Within r2SCAN, the (110) 3C-SiC surface (9.2 Å slab, dangling bonds saturated with H) is found to have a slab thickness between the outermost non-H nuclei of 7.670 Å and a smallest separation between two non-hydrogen atoms of 1.864 Å.
Within PBE, the (11-20) surface of hexagonal-diamond Ge (P63/mmc) (6.1 Å film, hydrogen-capped) is found to have a slab thickness between the outermost non-H nuclei of 3.950 Å and a smallest separation between two non-hydrogen atoms of 2.464 Å.
Within PBE, the (10-10) surface of wurtzite GeC (P63mc) (16.9 Å film, hydrogen-capped) is found to have a slab thickness between the outermost non-H nuclei of 14.97 Å and a smallest separation between two non-hydrogen atoms of 1.978 Å.
Within r2SCAN, the (10-10) surface of SnGe (P63mc) (7.5 Å film, hydrogen-capped) is found to have a slab thickness between the outermost non-H nuclei of 4.907 Å and a smallest separation between two non-hydrogen atoms of 2.632 Å.
the (101̄1) C surface (No. 148) (7.1 Å slab, dangling bonds saturated with H) was studied in r2SCAN, where its slab thickness between the outermost non-H nuclei equals 6.255 Å and its smallest separation between two non-hydrogen atoms equals 1.455 Å.
Within PBE, the (110) zinc-blende SiGe surface (7.9 Å slab, dangling bonds saturated with H) is found to have a slab thickness between the outermost non-H nuclei of 5.884 Å and a smallest separation between two non-hydrogen atoms of 2.410 Å.
Within PBE, the (111) Si-I surface (19.0 Å slab, dangling bonds saturated with H) is found to have a slab thickness between the outermost non-H nuclei of 16.53 Å and a smallest separation between two non-hydrogen atoms of 2.361 Å.
Within PBE, the (100) Ge₅Si surface (No. 119) (4.0 Å slab, dangling bonds saturated with H) is found to have a slab thickness between the outermost non-H nuclei of 1.999 Å and a smallest separation between two non-hydrogen atoms of 2.402 Å.